Computed values

## HfZr4TiN6 (space group Cm)
DFT (PBE) results
E$_{form}$: -1.64 eV per atom

## Mo1 Ni1 Ru1 (space group C2/m)
WC results
remark: doubtful: it includes the strain energy of another functional's geometry
E$_{form}$: 0.07 eV per atom

## Ag1 Al1 Cl4 (space group C2/m)
PET-OMat-S+D3(BJ) (machine-learned potential) results
E$_{form}$: -1.37 eV per atom

## C3 N8 Si3 (space group Pm)
DFT (LDA) results
E$_{form}$: -0.37 eV per atom

## Ag8 K3 Na1 S6 (space group Cm)
rSCAN results
remark: doubtful: it includes the strain energy of another functional's geometry
E$_{form}$: -0.57 eV per atom

## Mo4 O1 S1 Se3 Te3 (space group Pm)
DFT (LDA) results
remark: doubtful: it includes the strain energy of another functional's geometry
E$_{form}$: -0.60 eV per atom

## H1 In1 O2 (space group Pmn2$_{1}$)
DFT (LDA) results
E$_{form}$: -1.75 eV per atom

## Al3 Ga2 N8 Sc3 (space group Pm)
DFT (PBEsol) results
E$_{form}$: -1.32 eV per atom

## Mo1 N2 Ta1 (space group P$\bar{3}$m1)
DFT (PBE) results
E$_{form}$: -0.68 eV per atom

## Cl2 H4 Mn1 O2 (space group C2/m)
revTPSS results
remark: not the ground state; doubtful: it includes the strain energy of another functional's geometry
E$_{form}$: -0.95 eV per atom
experimental value: formation enthalpy = -261 kcal/mol (298 K)

## thortveitite-type Sc$_{2}$Si$_{2}$O$_{7}$
DFT (PBE) results
remark: doubtful: it includes the strain energy of another functional's geometry
E$_{form}$: -3.17 eV per atom

## Co1 Fe1 Ni8 Pd1 Pt1 (space group Pm)
PET-OMat-S (machine-learned potential) results
E$_{form}$: -0.03 eV per atom

## Br1 Ca1 H1 (space group P4/nmm), two-dimensional structure, layer number N = 1
DFT (LDA) results
E$_{form}$: -1.59 eV per atom

## In1 La12 Mg2 Pb1 (space group P1)
DFT (PBE) results
E$_{form}$: -0.16 eV per atom

## Bi1 Ge1 Sb3 Se8 Sn1, two-dimensional structure
DFT (PBEsol) results
E$_{form}$: -0.26 eV per atom

## Al2 Ga9 In1 Se12 (space group P31m)
PBE+D3(BJ) results
E$_{form}$: -0.57 eV per atom

## Nb1 P4 Ta3 (space group C2)
DFT (PBEsol) results
E$_{form}$: -1.05 eV per atom

## Cl8 Hf1 Zr1 (space group P2)
r2SCAN+rVV10 results
remark: doubtful: it includes the strain energy of another functional's geometry
E$_{form}$: -2.16 eV per atom

## Na2 O1 (space group Fm$\bar{3}$m)
DFT (PBE) results
E$_{form}$: -1.26 eV per atom
experimental value: formation enthalpy = -99.4 kcal/mol (anti-fluorite, 298 K)

## N3 Nb1 Zr2 (space group Immm)
PET-OMat-S (machine-learned potential) results
E$_{form}$: -1.53 eV per atom

## ScGaO3 (space group Pnma)
MACE-MPA-0 (machine-learned potential) results
E$_{form}$: -2.79 eV per atom

## S5 Se3 Sn4 (space group Cm), two-dimensional structure, layer number N = 1
PBE+D3 results
remark: doubtful: it includes the strain energy of another functional's geometry
E$_{form}$: -0.35 eV per atom

## Mg1 Mn3 Ni8 Sn4 (space group Pm$\bar{3}$m)
SevenNet-0 (machine-learned potential) results
E$_{form}$: -0.22 eV per atom

## S2 Zr1 (space group Pca2$_{1}$)
DFT (LDA) results
remark: doubtful: it includes the strain energy of another functional's geometry
E$_{form}$: -1.64 eV per atom
experimental value: S2 Zr1 (hexagonal, P-3m1): formation enthalpy = -577.4 kJ/mol (298 K)

## cubic ZrN
DFT (PBEsol) results
remark: doubtful: it includes the strain energy of another functional's geometry
E$_{form}$: -1.97 eV per atom
experimental value: formation enthalpy = -365.5 kJ/mol (B1)

## Hg1 Pt2 Te3 (space group P$\bar{3}$m1)
PW91 results
E$_{form}$: -0.26 eV per atom

## Pt3Pd2 (space group R-3m)
MACE-MPA-0 (machine-learned potential) results
E$_{form}$: -0.03 eV per atom

## La1 O8 Ta2 Y1 (space group C2)
MACE-MPA-0 (machine-learned potential) results
E$_{form}$: -3.42 eV per atom

## Mo1 S1 Te1 (space group Cm)
DFT (LDA) results
remark: doubtful: it includes the strain energy of another functional's geometry
E$_{form}$: -0.68 eV per atom

## Hf1 O6 Pb1 Sr2 (space group Fm$\bar{3}$m)
DFT (PBEsol) results
E$_{form}$: -2.60 eV per atom

## MnFe6 (space group C2/m)
PET-OMat-S (machine-learned potential) results
E$_{form}$: 0.03 eV per atom

## O4 Sc1 Ta1 (space group I$\bar{4}$m2)
LAK results
remark: doubtful: it includes the strain energy of another functional's geometry
E$_{form}$: -3.55 eV per atom